First-principles data

| Compound | Symmetry | Functional | Result |
|---|---|---|---|
| tetragonal Ti10CrBi4Sb | #97 | r²SCAN | field gradient Vzz (Cr) 2.82 ×10²¹ V/m²; field gradient's asymmetry (Cr) 0.00; quadrupole coupling size (Cr) 10.2 MHz; highest NQR line (Cr) 5.11 MHz; field gradient Vzz (Bi) 31.0 ×10²¹ V/m²; field gradient's asymmetry (Bi) 0.72 |
| tetragonal NbNiIn | #107 | r²SCAN | field gradient Vzz (Nb) 6.51 ×10²¹ V/m²; field gradient's asymmetry (Nb) 0.00; quadrupole coupling size (Nb) 50.3 MHz; highest NQR line (Nb) 8.39 MHz; field gradient Vzz (Ni) -1.97 ×10²¹ V/m²; field gradient's asymmetry (Ni) 0.00 |
| Y2MgAu3Ga4 | P-4m2 | r²SCAN | field gradient Vzz (Y) 5.49 ×10²¹ V/m²; field gradient's asymmetry (Y) 0.38; field gradient Vzz (Mg) -0.54 ×10²¹ V/m²; field gradient's asymmetry (Mg) 0.00; quadrupole coupling size (Mg) 2.58 MHz; highest NQR line (Mg) 0.773 MHz |
| tetragonal Y5Al | #123 | r²SCAN | field gradient Vzz (Al) -1.13 ×10²¹ V/m²; field gradient's asymmetry (Al) 0.00; quadrupole coupling size (Al) 4.02 MHz; highest NQR line (Al) 1.21 MHz |